Calculated properties

| formula | functional | remark | valence offset (film less substrate) [eV] | conduction offset (film less substrate) [eV] |
|---|---|---|---|---|
| SrO(100) (Fm-3m)/ZnTiO<sub>3</sub>(10-14) (R-3) heterojunction, fit 2 | r2SCAN+rVV10 with HSE06 band edges | - | 2.14 | 2.15 |
| GaN(0001)A (P6<sub>3</sub>mc)/ZrS<sub>2</sub>(0001) (P-3m1) heterojunction | r2SCAN+rVV10 with HSE06 band edges | - | -1.47 | 0.0608 |
| CuCl(110) (F-43m)/In<sub>2</sub>O<sub>3</sub>(110) (Ia-3) heterojunction | r2SCAN+rVV10 with HSE06 band edges | - | 1.72 | 1.48 |
| BeS(110) (F-43m)/Al<sub>2</sub>TiO<sub>5</sub>(010) (Cmcm) heterojunction | r2SCAN+rVV10 with HSE06 band edges | - | 2.60 | 1.96 |
| PbZrO<sub>3</sub>(001) (Pbam)/SrZrO<sub>3</sub>(010) (Pnma) heterojunction | r2SCAN+rVV10 with HSE06 band edges | - | 1.01 | -0.762 |
| CaO(100) (Fm-3m)/ScAl<sub>3</sub>C<sub>3</sub>(10-10) (P6<sub>3</sub>/mmc) heterojunction | r2SCAN+rVV10 with HSE06 band edges | - | -2.60 | 1.98 |
| P63mc AlN(10-10) on P4/mmm Ca3BN3(110), fit 2 | r2SCAN+rVV10 with HSE06 band edges | - | -2.27 | 2.09 |
| Si(110) (Fd-3m)/Ba<sub>3</sub>P<sub>2</sub>O<sub>8</sub>(0001) (R-3m) heterojunction | r2SCAN+rVV10 with HSE06 band edges | - | 0.490 | -5.45 |
| ZnF<sub>2</sub>(101) (P4<sub>2</sub>/mnm)/CaGeN<sub>2</sub>(101) (I-42d) heterojunction | r2SCAN+rVV10 with HSE06 band edges | - | -3.98 | -1.84 |
| Mg<sub>3</sub>P<sub>2</sub>(110) (Ia-3)/InP(110) (F-43m) heterojunction | r2SCAN+rVV10 with HSE06 band edges | - | -0.475 | 0.374 |
| AgI(111)A (F-43m)/TeO<sub>2</sub>(100) (P4<sub>1</sub>2<sub>1</sub>2) heterojunction, fit 3 | r2SCAN+rVV10 with HSE06 band edges | - | 1.42 | -0.431 |
| BeO(10-10) (P6<sub>3</sub>mc)/ZnGeN<sub>2</sub>(120) (Pna2<sub>1</sub>) heterojunction, fit 2 | r2SCAN+rVV10 with HSE06 band edges | - | -2.28 | 4.05 |
| ZnF<sub>2</sub>(110) (P4<sub>2</sub>/mnm)/HfSiO<sub>4</sub>(100) (I4<sub>1</sub>/amd) heterojunction | r2SCAN+rVV10 with HSE06 band edges | - | -0.626 | -1.76 |
| KH(100) (Fm-3m)/AlInN<sub>2</sub>(010) (Pmc2<sub>1</sub>) [wurtzite (10-10)] heterojunction, fit 3 | r2SCAN+rVV10 with HSE06 band edges | - | -0.819 | 1.17 |
| KI(100) (Fm-3m)/ZnAl<sub>2</sub>S<sub>4</sub>(100) (Fd-3m) heterojunction | r2SCAN+rVV10 with HSE06 band edges | - | 1.11 | 2.41 |
| P4/nmm LaOCl(001) on P4/nmm PrOCl(001) | r2SCAN+rVV10 with HSE06 band edges | 4f levels left out | -0.154 | -0.444 |